Calculated properties

- La/F co-substituted polar orthorhombic Hf0.5Zr0.5O2, La at 12.5% of the cation sublattice and F at 6.25% of the anion sublattice, stress-free, Hf14Zr14La4O60F4 SQS supercell, one configuration: DFT-r2SCAN (remark: not checked against measurements) tr(ε∞)/3 4.67